First-principles data

PBE gives Mg3Y2As4 [P-43m] a directionally averaged hole effective mass (harmonic mean) of 0.488 m_0, a polycrystalline shear modulus in the Voigt-Reuss-Hill approximation of 15.50 GPa, a modulus of elasticity (Hill average) of 42.00 GPa, an elastic constant C11 of 76.98 GPa and an elastic constant C12 of 33.73 GPa.